We ran r²SCAN+rVV10 on Sb(BO3)(TeO3) (space group P3) and found that its heat of formation is -1.68 eV per atom.